compound, case, functional, remark, result
"hydroxylated α-Al2O3(0001), with 15.3 bridging OH per nm²", "ordered monolayer of the aminosilane C6H17NSi (O-H* + R-SiMe2(NMe2) → O-SiMe2R* + HNMe2, R = ethyl), 3.41 molecules per nm², 2 per cell", optB88-vdW on rev-vdW-DF2 geometries, this kind of calculation missed its lab check; such changes were mostly too negative, "change in work function on coating (the step in the vacuum level, with no band bending) 0.51 eV"
bare Cu(111), "ordered monolayer of the carboxylic acid C13H23F3O2 (R-COOH → RCOO* + ½ H2, R = 12,12,12-trifluorododecyl), 4.55 molecules per nm², 1 per cell", BEEF-vdW on rev-vdW-DF2 geometries, this kind of calculation missed its lab check; such changes were mostly too negative, change in work function on coating 0.49 eV
unmodified TiN (100) surface, "ordered monolayer of the carboxylic acid C13H10O2 (R-COOH → RCOO* + ½ H2, R = biphenyl-4-yl), 4.48 molecules per nm², 2 per cell", optB88-vdW on rev-vdW-DF2 geometries, this kind of calculation missed its lab check; such changes were mostly too negative; noisy by about 0.05 eV, change in work function on coating -0.17 eV
unmodified molybdenum (110), "ordered monolayer of the phosphonic acid C18H39O3P (R-PO(OH)2 → RPO3* + H2, R = octadecyl), 4.09 molecules per nm², 2 per cell", r²SCAN+rVV10 on rev-vdW-DF2 geometries, this kind of calculation missed its lab check; such changes were mostly too negative, change in work function on coating -1.54 eV